With r²SCAN ΔSCF on r²SCAN+rVV10 geometries, we obtain for an O atom (in O4Ru; bonded to Ru, and to Si of the surface) of reacted RuO4 (turned into CH3O4Ru (with CH3 from the slab, on Si)) on amorphous SiO2 with 2.1 OSiMe3 and 2.1 OH per nm² (areal coverage of 0.69 per square nanometer) (remark: its lab check passed, but had no case like this; one small patch, and a learned potential made the glass; the surface is metastable, as it has a lower form; other products may be lower) an O 1s core-electron binding energy (CEBE) from the adsorbate-free substrate's vacuum level on a scale anchored to one measured line of 536.39 eV, an oxygen 1s core-electron binding energy shift (ΔCEBE) from the same level in the substrate of -1.19 eV, an initial-state contribution to the O 1s core-level shift relative to the substrate peak of -0.22 eV and a final-state component of the O 1s CLS (referenced to the substrate line) of -0.97 eV. With HSE06 ΔSCF on r²SCAN+rVV10 geometries, we obtain for a surface O atom (bonded to 2 Hf, and to Hf of the adsorbate; 0.6 Å below the adsorbate-free surface's top heavy atom) beside the adsorbed product of the step (O)2HfCl2* + H2O → (O)2HfCl(OH)* + HCl (earlier: HfCl4 binds at O-H and loses Cl as HCl, then the grafted group loses Cl as HCl to another O-H) on hydroxylated monoclinic HfO2(-111), with 2.3 terminal OH and 2.3 bridging OH per nm² (coverage 0.76 per nm²) (remark: its lab check passed, but had no case like this; the product may have lower forms) an O 1s core-electron binding energy (CEBE) from the adsorbate-free substrate's vacuum level on a scale anchored to one measured line of 535.68 eV and an oxygen 1s core-electron binding energy shift (ΔCEBE) from the same level in the substrate of 0.49 eV. Calculations on a surface O atom (bonded to H and Al, and to B of the adsorbate; 0.1 Å below the adsorbate-free surface's top heavy atom) beside intact adsorbed BCl3 on amorphous Al2O3 with 7.2 OH per nm² (coverage 0.90 per nm²) with r²SCAN ΔSCF on r²SCAN+rVV10 geometries (remark: its lab check passed, but had no case like this; one small patch, and a learned potential made the glass; the surface is metastable, as it has a lower form; a bond of the surface opens) yield an O 1s core-electron binding energy (CEBE) from the adsorbate-free substrate's vacuum level on a scale anchored to one measured line of 538.84 eV, an oxygen 1s core-electron binding energy shift (ΔCEBE) from the same level in the substrate of 2.81 eV, an initial-state contribution to the O 1s core-level shift relative to the substrate peak of 1.95 eV and a final-state component of the O 1s CLS (referenced to the substrate line) of 0.86 eV.